Calculated properties

P-4m2 Si3Ge with 3.8×10²⁰ Sb atoms/cm³ occupying 1.04% of the Si positions, ordered alloy, periodic neutral dopants, site beside 2 Si and 2 Ge, undoped r2SCAN lattice, site symmetry mm2, no SOC | TASK on r2SCAN geometries (remark: not checked against measurements; another form is close in energy, and other methods may prefer it) | relative band velocity at EF (doped/undoped, with the dopant-array band-folding correction) 1 | retained spectral weight (unfolded band, Fermi surface) 99 % | Sb character of the band at the Fermi surface 2.5 % | fraction of the band on the replaced host atom prior to doping, at the Fermi surface 0.7 %